With Boltzmann equation in r²SCAN, we obtain for defect chalcopyrite manganese gallium selenide a fraction of the phonon thermal conductivity carried by interband tunneling at 300 K (r2SCAN BTE) of 0.90 % and a mean ratio of phonon line width to phonon frequency at 300 K (DFT-BTE, r2SCAN) of 0.85 %.

Calculations on ordered Ba0.5Sr0.5CeO3 (P2_1/m, no. 11) with r2SCAN yield a mean atomic volume of 16.6 A^3/atom.